formula; case; method; density of states within about 0.2 eV of the Fermi energy [states/eV per atom]
MnP-type PW; P = 3 GPa; r2SCAN+SOC; 0.374